Within HSE06 + one-dimensional multiphonon theory, hafnium-site silicon in monoclinic hafnium oxide (space group P2_1/c, #14) (spin-polarized, total moment 1 μB at charge state +1 and 0 μB at charge state 0) (remark: the host also self-traps holes; from an extrapolated curve; near or past the s-wave limit, so it only shows fast capture; such values missed their lab check badly, and real capture can be far faster) is found to have a direct multiphonon-emission cross section for valence-band hole capture at 300 K, q = 0 of 2.3e-15 cm², a direct multiphonon-emission cross section for valence-band hole capture at 150 K, q = 0 of 1.9e-15 cm², a direct multiphonon-emission cross section for valence-band hole capture at 450 K, q = 0 of 2.5e-15 cm², a hole trapping coefficient at 300 K via direct multiphonon emission, trap charge state 0 prior to capture of 1.5e-08 cm³/s and a local Arrhenius activation energy of the cross-section for capturing a hole at charge 0, near 300 K of 0.01 eV.